HfNb3Mo2N6 (P3m1)
functional: PBEsol
bulk modulus: 336 GPa

PtRh2Zn (Cmmm)
functional: MACE-MPA-0 (machine-learned potential)
bulk modulus: 216 GPa

TiCoAl (I4mm)
functional: MACE-MPA-0 (machine-learned potential)
bulk modulus: 135 GPa

SrAu5Zn (I-4m2)
functional: PBEsol
bulk modulus: 113 GPa

ordered Cd0.5Zn0.5S0.75Se0.25 (P3m1)
functional: PET-OMat-S (machine-learned potential)
bulk modulus: 55 GPa

LaAuZnSb2 (P3m1)
functional: PBEsol
bulk modulus: 59 GPa

NaLiS (F-43m)
functional: PET-MAD-S 1.6+D3(BJ) (machine-learned potential)
bulk modulus: 37 GPa

La2PtSe (R-3m)
functional: HSE06
bulk modulus: 67 GPa

Ag3NO3S (R3c)
functional: PBEsol
bulk modulus: 45 GPa

K2PbSSe (P21/m)
functional: PET-OMAD-S (machine-learned potential)
bulk modulus: 15 GPa

ordered Sc0.8Ga0.2N (C2/m)
functional: PET-OMat-S (machine-learned potential)
bulk modulus: 192 GPa

MgZn2SeTe2 (P3m1)
functional: LDA
bulk modulus: 53 GPa